Computed values

Cr$_5$(PO$_4$)$_4$ (space group P$\bar{1}$); r2SCAN+U; incompressibility 90 GPa
La$_6$Sn$_2$CN (space group Fm$\bar{3}$m); r2SCAN; incompressibility 70 GPa
MgPd$_3$O$_6$ (space group Cmmm); r2SCAN; incompressibility 195 GPa
Sr$_3$TaP$_3$O (space group Pnma); r2SCAN+rVV10; incompressibility 54 GPa